formula; symmetry; theory; result
tetragonal Rb2K3S3; I4/m, tetragonal; r2SCAN+rVV10 shifted to the HSE06 gap; "direct absorption onset at α = 1 μm⁻¹ 4.12 eV; calculated E_onset − Eg 1.43 eV; direct absorption onset at α = 10 μm⁻¹ 4.92 eV; direct optical absorption coefficient α at λ = 589 nm 0.00 per μm; ideal solar conversion efficiency of a 0.5 micron thick PV cell without phonon-assisted absorption 2.4 %"
triclinic LiMn(CO3)2; P-1, triclinic; r2SCAN+U; net magnetic moment μ 0.00 Bohr magnetons per atom